Simulation summary

When AlIn3Zn2Zr6 [I4mm] is calculated with PBEsol (remark: without LO-TO splitting), the highest phonon wavenumber at q = 0 (without LO–TO splitting) is 269 cm-1.